DFT results

| Formula | System | Theory | Remark | Result |
|---|---|---|---|---|
| interstitial O near the interface of amorphous SiO2 on amorphous InGaZnO4 | 6.2 Å into the amorphous InGaZnO4 from interface 2, bonded to 1 In + 1 O + 1 Zn at charge +2, bonded to 2 Ga + 1 In + 1 Zn at charge -2 | hybrid DFT (HSE06) | one site in one model; the defect moves or rebonds away from this site | total spin magnetisation in charge state 0 0.00 μB; shortest interatomic distance from the O atom to a bonded neighbour, Zn, charge state 0 1.934 Å; intrinsic atomic orbital (IAO) partial charge of O in charge state 0 -1.12 e |
| near-interface C dangling bond with three Si neighbours in SiO2 on the polar 4H-SiC surfaces | d = 1.0 Å into 4H-SiC, interface 2: SiO2/C-face 4H-SiC(000-1) | hybrid DFT (HSE06) | one site in one model | total spin magnetisation in charge state +1 0.00 μB; shortest interatomic distance from the C atom to a bonded neighbour, Si, charge state +1 1.862 Å; intrinsic atomic orbital (IAO) partial charge of C in charge state +1 -0.58 e |
| V_O with added F near the a-HfO2/a-In3GaZn2O8 interface | in the amorphous In3GaZn2O8, 0.5 Å away from interface 1 | hybrid DFT (HSE06) | one site in one model | total spin magnetisation in charge state +1 0.00 μB; shortest interatomic distance from the F atom to a bonded neighbour, Zn, charge state +1 1.99 Å; intrinsic atomic orbital (IAO) partial charge of F in charge state +1 -0.59 e |
| an extra Na atom in amorphous SiOₓ with x = 1.75 | charge +1, mean over cells | DFT (r2SCAN) | the glass is a bond-switching model | total spin moment at the transition state (TS) of the hop 0 μB; distance from Na to its nearest atom at the transition state of migration 2.30 Å; strain energy of the glass at the transition state of migration 0.41 eV |